Q: What does PBEsol give for intermetallic Pt4Ni3Sn (I4/mmm, no. 139) (↑↓↑↓ spin stacking of (110) planes)?
A: The N(E) within ~0.4 eV of E_F is 1.323 states/eV per atom, the maximum atom-resolved spin moment is 0.390 Bohr magnetons and the ΔE relative to the ferromagnetic (FM) start is 16.36 meV per Ni atom.

Task: estimate the PBEsol result for ordered In2.5Ga0.5Te4 (I-4, no. 82) (at a pressure of 1 GPa).
Answer: N(E) within ~0.4 eV of E_F 0.256 states/eV per atom